First-principles data

ordinary As-As bond with 2 additional fluorine atoms close to the interface between an Al₂O₃ overlayer and As-terminated GaAs(001), depth 1.0 Å in the GaAs, upper As-terminated (001) face against Al₂O₃, interface 1 by HSE06 (remark: one site in one model; a metastable level; the passivant doesn't stay bonded at the defect; the defect moves or rebonds away from this site; this method missed its lab check) -> 0/-1 CTL relative to the GaAs VBM 0.51 eV
interstitial H near the interface of HfO2 on GaAs(110), 0.2 Å into the GaAs from interface 2, the lower (110) face of GaAs against HfO2, bonded to 1 O at charge +1, bonded to 2 Hf at charge -1 by TASK (remark: one site in one model; a metastable level in HSE06; the same calculation in HSE06 missed its lab check) -> +1/0 CTL relative to the GaAs VBM 1.31 eV
a P vacancy near the interface of pseudomorphic In0.5Ga0.5P on GaAs(001), 0.7 Å into the In0.5Ga0.5P from interface 1, at a site bonded to 3 Ga + 1 In by TASK (remark: one site in one model; includes a wider rearrangement of the stack; not converged with the cell's size; the same calculation in HSE06 missed its lab check) -> -1/-3 CTL relative to the GaAs VBM 1.23 eV